First-principles data

With DD-r2SCAN, we obtain for a Ga–O defect pair (Ga_Zn–O_i) in IGZO (InGaZnO4) (space group P2/m) (no cation disorder, net spin moment per supercell 1 μB in charge state 0 and 0 μB in charge state -1) (remark: one charge is never the lowest (negative U); such values missed their lab check) a vertical photoionization energy (electron release from charge -1) of 3.15 eV and a vertical emission energy if radiative (hole capture at charge -1) of 0.93 eV. With r2SCAN meta-GGA, we obtain for Sc on Hf's site next to interstitial H in HfZrO4 (space group Pc) (net spin 1 μB at charge -1 and 0 μB at charge -2) (remark: one charge is never the lowest (negative U); such energies were too low in their lab check) a vertical photoionization energy (electron release from charge -2) of 4.18 eV. With HISS, we obtain for interstitial O in monoclinic gallium oxide (total magnetization (μB): 1 for q = -1, 0 for q = -2, metastable minimum for q = -2) (remark: one charge is never the lowest (negative U); such values missed their lab check) a vertical photoionization energy (electron release from charge -2) of 3.96 eV. With DD-r2SCAN, we obtain for Ni on Ti's site in rutile TiO2 (space group P42/mnm) (net spin 2 μB at charge +2 and 1 μB at charge +1) (remark: the same atoms are lower as another defect; the spin is unsure; one charge is never the lowest (negative U); depends on the cell's size; the host also self-traps holes; such values missed their lab check) a vertical photoionization energy (hole release from charge +2) of 1.52 eV. Calculations on an O–H defect pair (O_N–H_i) in beta-silicon nitride (N sublattice position coordinated by 3 Si atoms, mean separation 1.73 Å, total spin magnetization 0 μB (charge state +2), 1 μB (charge state +1)) with HSE06 hybrid DFT (remark: one charge is never the lowest (negative U); the pair isn't bound at some charges; such energies were too low in their lab check) yield a vertical photoionization energy (electron release from charge +1) of 3.77 eV and a vertical emission energy if radiative (hole capture at charge +1) of 2.00 eV. Calculations on a Ga–Ga defect pair (Ga_Si–Ga_Si) in silicon-I (μ_tot(q = -1) = 1 μB, μ_tot(q = -2) = 0 μB) with HSE06 hybrid DFT (remark: the pair isn't bound at some charges; such energies were too low in their lab check) yield a vertical photoionization energy (electron release from charge -2) of 0.43 eV and a vertical emission energy if radiative (hole capture at charge -2) of 0.71 eV. With HISS, we obtain for a W interstitial in m-hafnium oxide (μ_tot(q = -1) = 1 μB, μ_tot(q = -2) = 0 μB) (remark: such values missed their lab check) a vertical photoionization energy (electron release from charge -2) of 1.52 eV. With r2SCAN meta-GGA, we obtain for interstitial Ta in α-Al2O3 (space group R-3c) (net spin 2 μB at charge +1 and 1 μB at charge 0) (remark: such energies were too low in their lab check) a vertical photoionization energy (electron release from charge 0) of 2.66 eV and a vertical emission energy if radiative (hole capture at charge 0) of 4.49 eV.